Q: What does r2SCAN give for fluorine substituting for oxygen in amorphous InGaZnO₄ (charge -1, as a fluoride ion, with two electrons trapped near it, with F bonded to Zn at 1.99 Å, In at 2.15 Å) (remark: a learned potential made the glass)?
A: The highest harmonic LVM wavenumber of the defect in a rigid host is 424 cm⁻¹ and the net charge on that F (Bader partitioning) is -0.80 e.

Task: estimate the r2SCAN result for interstitial F in amorphous Ga-Zn oxide (Ga:Zn = 1:5) (charge -1, as a fluoride ion, with F bonded to Zn at 2.09 Å, Zn at 2.20 Å, Zn at 2.31 Å, Zn at 2.42 Å) (remark: a learned potential made the glass).
Answer: highest harmonic LVM wavenumber of the defect in a rigid host 279 cm⁻¹ and net charge on that F (Bader partitioning) -0.82 e

Task: estimate the r2SCAN result for the F_O defect in a-In-Ga-Zn-O with a cation ratio of In:Ga:Zn = 2:1:3 (charge +1, as a fluoride ion, with F bonded to Zn at 2.13 Å, In at 2.20 Å, Zn at 2.21 Å, In at 2.58 Å) (remark: a learned potential made the glass).
Answer: highest harmonic LVM wavenumber of the defect in a rigid host 349 cm⁻¹ and net charge on that F (Bader partitioning) -0.81 e

Q: What does r2SCAN give for interstitial Cl in amorphous Ga-Zn oxide (Ga:Zn = 1:1) (charge -1, as a chloride ion, with Cl bonded to Zn at 2.19 Å, Zn at 2.84 Å) (remark: a learned potential made the glass)?
A: The highest harmonic LVM wavenumber of the defect in a rigid host is 302 cm⁻¹ and the net charge on that Cl (Bader partitioning) is -0.66 e.

Q: What does r2SCAN give for interstitial F in amorphous Ga-Zn oxide (Ga:Zn = 2:1) (charge -1, as a fluoride ion, with F bonded to Ga at 1.84 Å, Ga at 2.22 Å) (remark: a learned potential made the glass)?
A: The highest harmonic LVM wavenumber of the defect in a rigid host is 500 cm⁻¹ and the net charge on that F (Bader partitioning) is -0.80 e.

Q: What does r2SCAN give for substitutional Cl on the O site in amorphous In-Zn-O (In:Zn = 1:2) (charge +1, as a chloride ion, with Cl bonded to Zn at 2.30 Å, Zn at 2.48 Å, In at 2.51 Å, In at 2.85 Å) (remark: a learned potential made the glass)?
A: The highest harmonic LVM wavenumber of the defect in a rigid host is 284 cm⁻¹ and the net charge on that Cl (Bader partitioning) is -0.63 e.

Q: What does r2SCAN give for the N_O defect in a-In-Ga-Zn-O with a cation ratio of In:Ga:Zn = 5:1:6 (charge -1, as a nitride ion, with N bonded to Zn at 1.93 Å, Zn at 1.97 Å, In at 2.04 Å, In at 2.09 Å) (remark: a learned potential made the glass)?
A: The highest harmonic LVM wavenumber of the defect in a rigid host is 710 cm⁻¹ and the net charge on that N (Bader partitioning) is -1.49 e.

Q: What does r2SCAN give for substitutional F on the O site in amorphous In-Ga-O (In:Ga = 1:5) (charge -1, as a fluoride ion, with two electrons trapped near it, with F bonded to Ga at 1.89 Å, Ga at 1.91 Å) (remark: a learned potential made the glass)?
A: The highest harmonic LVM wavenumber of the defect in a rigid host is 516 cm⁻¹ and the net charge on that F (Bader partitioning) is -0.80 e.